First-principles data

optB88-vdW on rev-vdW-DF2 geometries predicts that an ordered monolayer of the carboxylic acid C8H8O2 (R-COOH → RCOO* + ½ H2, R = benzyl) on bare (111)-oriented platinum surface (4.28 molecules per nm², 2 per cell) (remark: this kind of calculation missed its lab check; such changes were mostly too negative; noisy by about 0.05 eV) has a work function change upon coating of -1.68 eV.
HSE06 hybrid DFT predicts that V_O–2H complex near the interface of a-HfO2 on a-SiO2 (1.2 Å into the amorphous HfO2 from interface 1) (remark: one site in one model; a nearby site is lower; a lower state of another sort isn't counted; a lower structure may be missing; not checked against measurements) has an EB (positive = exothermic binding) from 2 atomic H, same charge +2 on both sides of the reaction of 4.89 eV.
RPBE on r2SCAN+rVV10 geometries gives a zero-bias MIM junction of FE HfO2(001) (Pca2_1) with Mo(110) on both sides (8 cation planes thick, bcc Mo strained to fit the film, abrupt single-domain model, polarization counted from cubic fluorite, with 1/2 H added for each outermost cation at its top interface, polarized away from the top interface) (remark: not checked against measurements) an internal electric field along the film normal (positive along the polarization) of 3.0 MV/cm.
G0W0@ωB97X-D3(BJ)//ωB97X-D3(BJ) predicts that gaseous NbBr (name: niobium monobromide) (remark: not checked against measurements) has an electron binding energy of occupied level 7, numbered downward from the highest with degenerate levels taken together of 11.3 eV, an electron binding energy of occupied level 8, numbered downward from the highest with degenerate levels taken together of 22.9 eV, an electron binding energy of occupied level 9, numbered downward from the highest with degenerate levels taken together of 37.8 eV and an electron binding energy of occupied level 10, numbered downward from the highest with degenerate levels taken together of 39.0 eV.
LAK on r2SCAN geometries gives an O atom (bonded to 2 In and 1 Zn; 3.63 Å from the defect) at an O vacancy holding one H (charge +1; as H on metal; the missing O was bonded to 4 In; nearest metals In at 2.0 Å, In at 2.4 Å, In at 2.5 Å, In at 2.7 Å and Zn at 3.1 Å) in a-InZnO (In:Zn = 5:1) (remark: such values missed their lab check; a learned potential made the glass) a C_Q (e²qQ/h) of ¹⁷O of 4.79 MHz.
B3LYP-D4/C-PCM predicts that the first intermediate in the aqueous cleavage of the Ga-Sb bond of GaCl2(H2O)-SbH2 (a cluster model of GaSb) by H3PO4 (3 further explicit waters, etchant at 1 mol/L, a path on which the metal first binds the new group; at this point: with the bond whole and a new group other than water on the metal) has a Ga–Sb(leaving group) distance of 2.623 Å.
r2SCAN meta-GGA gives Be migration by the interstitial mechanism in Ta2N [P-31m] a net Bader charge of the Be atom in the transition state of 0.55 e, a magnetic moment of Be at the transition state of 0 Bohr magnetons, a relaxation volume at the saddle point of 8.8 Å3 and a minimum Be-Ta distance at the transition state of 2.04 Å.
r2SCAN meta-GGA gives an In atom (with a share of the trapped electrons; neighbours O at 2.19, 2.22, 2.32 and 2.33 Å; nearest metal Ga at 2.78 Å; 2.63 Å from the defect) at interstitial H (charge -1; as a hydroxyl; nearest metals Ga at 2.4 Å, In at 2.6 Å, Ga at 2.7 Å, Ga at 2.9 Å and Ga at 2.9 Å) in a-InGaO (In:Ga = 1:5) (remark: not checked against measurements; a learned potential made the glass; metals trap two of the electrons, and in HSE06 such forms are almost never as stable as charge +1; without the cell's charged background, about 0.2 eV higher per unit of positive charge; with the core hole its sign may differ) an initial-state In 1s binding energy relative to the average for indium in the defect-free film of 0.06 eV and an initial-state In 1s core-level binding energy shift relative to the same atom in the defect-free structure of -0.17 eV.
rev-vdW-DF2 gives atomic H adsorbed on Si-terminated CoSi2(111) precovered with 0.7 iPr-dad per nm² (1.49 nm² cell, iPr-dad: 1,4-diisopropyl-1,4-diazabutadiene) a nearest surface Co distance from adsorbate H of 1.60 Å and a nearest surface Si distance from adsorbate H of 1.75 Å.
DD-RSH-CAM gives a Rh_Nb center in ferroelectric LiNbO3 [R3c] a shortest Rh–O separation, defect charge +3 of 1.85 Å, a magnitude of the Rh displacement from its lattice site for defect charge +3 of 0.25 Å, a shortest Rh–O separation, defect charge +2 of 1.84 Å, a magnitude of the Rh displacement from its lattice site for defect charge +2 of 0.27 Å, a shortest Rh–O separation, defect charge +1 of 1.92 Å and a magnitude of the Rh displacement from its lattice site for defect charge +1 of 0.21 Å.
RPBE on r2SCAN geometries predicts that a Co_i center in HfB2 [P6/mmm] (remark: not checked against measurements; may not be converged with the cell's size; it pushes an atom of B off its site) has a Co defect formation energy (reference: elemental bulk Co) of 6.27 eV.
r2SCAN meta-GGA gives SnO2 (P42/mnm) doped on the Sn site at an atomic ratio As/(As + Sn) = 2.08% (5.7×10²⁰ cm⁻³) (periodic array of neutral dopants, at the undoped r2SCAN lattice, no spin-orbit coupling) (remark: not checked against measurements) a ΔE_VBM (doped minus undoped, host cores aligned) of -0.002 eV, a remaining spectral weight at the top of the valence band of 99 %, an As character of the VBM of 0.0 %, a change in CBM energy due to doping, with the host atom cores as reference of -0.180 eV, a remaining spectral weight at the bottom of the conduction band of 94 % and a fraction of the conduction band edge state on arsenic of 3.9 %.
optB88-vdW//rev-vdW-DF2 predicts that the reaction CHCHCCHCHCHO* + O* → CHCHCCHCHCO* + OH* on Rh(100) (remark: the same calculation in rev-vdW-DF2 missed its lab check) has a barrier height from the separately adsorbed reactants of 1.11 eV.
r2SCAN+rVV10 on r2SCAN geometries gives the recoil ejection of SiCl3 from the surface of bare p(2×2) buckled-dimer (100) surface of silicon modified by adding 13.5 chlorine atoms per square nanometer (kick along the outward normal to the group SiCl3 as a whole, which has 1 Si-Si bond to the surface and whose Si lies 1.88 Å below the highest atom, 1.18 nm² cell at 0 K) (remark: the same calculation in r2SCAN missed its lab check on differences between elements' cohesive energies) an unrelaxed removal energy of neutral SiCl3 (all atoms fixed) of 3.03 eV.
harmonic transition-state theory on RPBE//rev-vdW-DF2 gives the reaction SiHN(CH3)2* → N(CH3)2* + SiH* on Sc/Si-terminated ScSi(010) (axes c < a < b) a log10 k_fwd (s⁻¹) at 200 °C of 11.3, a log10 k_fwd (s⁻¹) at 300 °C of 11.7, a log10 k_fwd (s⁻¹) at 400 °C of 12.0 and a log10 of the site-normalized backward rate constant in s⁻¹ at unit coverages, 300 °C of 5.4.
r2SCAN meta-GGA gives F on C's site next to Mg on Si's site in 4H-SiC [P63mc] (4H polytype, charge +1, on the Si site with 4 C at 1.88 to 1.89 Å and the C site with 4 Si at 1.88 to 1.90 Å, atom: Mg with 3 C at 2.05 to 2.07 Å and 1 F at 2.06 Å, part of the defect) a ground-state q_Bader(Mg) of 1.58 e.
r2SCAN+rVV10 predicts that the ligand transfer Cl* + Si(CH3)3(NMe2) → NMe2* + SiCl(CH3)3, which hands NMe2 to a top Hf atom (originally bonded to 4 O and 3 Cl) on chlorinated monoclinic HfO2(-111), with 9.2 Cl per nm² (1.31 nm² cell) (remark: this method missed its lab check on barriers; a higher saddle may lie on the way; includes the strain of a crowded layer) has a forward activation barrier starting from the adsorbed reactant of 2.74 eV, an apparent activation barrier relative to the separated reactants of 2.25 eV and an overall energy barrier, desorption included (largest energy rise from any state to any later state) of 2.74 eV.
r2SCAN+rVV10 predicts that the reaction N-H* + MgCp2 → N-Mg(C5H5)* + CpH (first ligand exchange) on NH2-covered α-cristobalite SiO2(101) (coverage 4.9 nm⁻²) (1.63 nm² cell) (remark: not checked against measurements; the surface is metastable, as it has a lower form) has an E_rxn (non-interacting reactants to non-interacting products) of -0.17 eV, a reaction energy ΔE from non-interacting reactants to adsorbed products, desorption not included of -0.42 eV and a desorption energy of the gaseous byproduct of 0.24 eV.
G0W0@ωB97X-D3(BJ)//ωB97X-D3(BJ) gives gaseous (SiF3)2O (name: hexafluorodisiloxane) (remark: not checked against measurements) an electron binding energy of occupied level 9, numbered downward from the highest with degenerate levels taken together of 20.7 eV, an electron binding energy of occupied level 10, numbered downward from the highest with degenerate levels taken together of 22.1 eV, an electron binding energy of occupied level 11, numbered downward from the highest with degenerate levels taken together of 33.3 eV, an electron binding energy of occupied level 12, numbered downward from the highest with degenerate levels taken together of 38.5 eV and an electron binding energy of occupied level 13, numbered downward from the highest with degenerate levels taken together of 39.3 eV.
DD-RSH-CAM gives a Pt_Al center in cubic AlP (remark: spin-orbit coupling matters here, and is left out; less sure for a partly filled d or f shell; a charge may not be stable) a (2+/+) defect level above the top of the valence band of 0.10 eV, a (2+/+) defect level below the bottom of the conduction band of 2.39 eV, a (-/2-) defect level above the top of the valence band of 2.26 eV and a (-/2-) defect level below the bottom of the conduction band of 0.23 eV.
PBEsol on r2SCAN+rVV10 geometries gives a shorted capacitor of polar (Pca21) HfO2 (001) between W(110) electrodes (8 cation planes thick, bcc W strained to fit the film, abrupt single-domain model, polarization counted from cubic fluorite, with 1 O removed for each outermost cation at its top interface, polarized toward the top interface) (remark: not checked against measurements; includes any change in the interface's reconstruction) a relative formation energy ΔEf (stoichiometric interface as zero, O2 reservoir at 0 K, uncorrected) of 4.63 eV per O removed.
LAK ΔSCF on r2SCAN geometries gives the O atom (of those within 4 Å) whose 1s level changes most at an O vacancy holding one H (charge +1) in a-InGaO (In:Ga = 1:2) (remark: not checked against measurements; a learned potential made the glass; some sites aren't minima in HSE06; some sites include a lasting rearrangement of the glass) a site-to-site variation (1σ) in the O 1s core-level shift across 24 sites of 0.50 eV.
PBEsol ΔSCF on r2SCAN+rVV10 geometries predicts that a C atom (bonded to 2 F and C, and to Ga of the surface) of intact adsorbed hexafluorobutadiene on clean (110) surface of GaAs (coverage 0.74 per nm²) (remark: its lab check passed, but had no case like this) has a C 1s BE (vs. E_vac of the adsorbate-free surface, one-point calibration to experiment) of 293.04 eV.
HSE06 on r2SCAN geometries predicts that 3C-SiC (F-43m) containing 1.5×10²¹ cm⁻³ of substitutional Mg_C (3.12% of the C sublattice) (periodic array of neutral dopants, at the undoped r2SCAN lattice, site symmetry 3m, no spin-orbit coupling) (remark: not checked against measurements) has a calculated band gap Eg of the undoped host of 2.223 eV.
r2SCAN+rVV10 gives a surface Zn atom (bonded to 4 O; 2.5 Å below the adsorbate-free surface's top heavy atom; one of 2 alike) beside the adsorbed product of the step O-InCl2* + H2O → O-InCl(OH)* + HCl (earlier: InCl3 monomer binds at O-H and loses Cl as HCl) on amorphous InGaZnO4 bearing 6.9 OH groups per square nanometer (coverage 0.86 per nm²) (remark: one small patch, and a learned potential made the glass; the surface is metastable, as it has a lower form; the product may have lower forms) a smallest bonded Zn–O distance of 1.90 Å and a length of the longest zinc–oxygen bond of 2.00 Å.
GGA-PBEsol predicts that Be diffusion along the Rh(111)/Ti-terminated TiN(111) coincidence interface (matched at 16:13 surface cells, rotated by 13.9°, TiN strained by -0.4% and -0.4%) (remark: the same calculation in r2SCAN missed its lab check; an idealized interface; metastable, as the host can rebuild around the defect) has an activation energy in the easiest direction minus the bulk value of -0.52 eV and an activation energy in the easiest direction minus the bulk value, plus the segregation energy of -0.61 eV.
ωB97M-V/SMD//B3LYP-D4 with 12 explicit outer waters gives aqueous [Ni(C3H4N2)3(H2O)3]²⁺ (octahedral, triplet, ligand bound by 3 ring N, protonated at ring N ×3; ligand, in any protonation state: imidazole) a total IAO charge of the explicit outer hydration shell of 0.35 e.
HSE06 (partly with r2SCAN force constants) + T-matrix gives a Si_i center in diamond (C) (neutral, 2 unpaired electrons) (remark: not checked against measurements; leaves out scattering by the defect's spin or reorientation; from a small supercell, whose images affect the defect strongly) a frequency of the lowest phonon-scattering resonance, sharp or broad, determined from scattering phase shifts of 8.2 THz.
r2SCAN+rVV10 gives the band of the antisymmetric In-C stretch of CH3 bonded to In (one mode per cell) at the reacting site after the step InMe3 → InMe2* + Me* on Ru(0001) with no preadsorbed species (1.0 nm² cell) (remark: not checked against measurements; the product may have lower forms) an IR intensity per cell from the dynamic dipole normal to the surface of 0.0 km/mol.
r2SCAN+rVV10 with HSE06 band edges predicts that a B_Sb center in ordered AlSb0.75As0.25 [P-43m] (an ordered alloy) (remark: not converged with the cell's size; spin-orbit coupling matters here, and is left out) has a (-/2-) defect level above the top of the valence band of 0.47 eV and a (-/2-) defect level below the bottom of the conduction band of 0.96 eV.
r2SCAN+rVV10 gives a single Ta adatom on monolayer h-BN (remark: functionals disagree on its spin) a d_min(adatom–N) at the lowest-energy adsorption site of 2.29 Å, a height h at the preferred adsorption site, above the top atom of the clean surface of 2.34 Å, an atoms-in-molecules (AIM) charge at the lowest-energy site of 0.27 e and an absolute value of the Hirshfeld-projected spin moment on the adatom, most stable site of 4.19 Bohr magnetons.
LC-ωPBE-D3(BJ)/SMD//B3LYP-D4 with no outer waters predicts that the aqueous conversion of [Bi(HSO4)(H2O)7]²⁺ (dodecahedral, singlet, ligand bound by 1 sulfuryl O, protonated at sulfuryl O) to [Bi(HSO4)(H2O)6]²⁺ (square antiprismatic, singlet, ligand bound by 2 sulfuryl O, protonated at sulfuryl O) (balanced by liquid water; ligand, in any protonation state: sulfate) (remark: not checked against measurements) has a ΔG° at 25 °C of 4.2 kJ mol⁻¹.